Simulation summary

crystal & system & method & remark & log10 of the backward rate constant in s⁻¹, including ZPE correction, at 125 °C & log10 of the backward rate constant in s⁻¹, including ZPE correction, at 400 °C \\
\hline
Si DB (back bonds: 2 Ge, 1 Si) near the HfO$_{2}$/SiO$_{2}$/Si$_{0.75}$Ge$_{0.25}$(001) interface (Si$_{0.75}$Ge$_{0.25}$ pseudomorphic to Si) & 0.6 Å into the Si0.75Ge0.25 from interface 4, the lower (001) face of Si0.75Ge0.25 against SiO2, total charge 0, reaction: Si-H + HF → Si-F + H2 & HSE06 + transition-state theory with a kT/h prefactor & one path at one site in one model; the products have a lower arrangement; not checked against measurements & -10.8 & -0.9 \\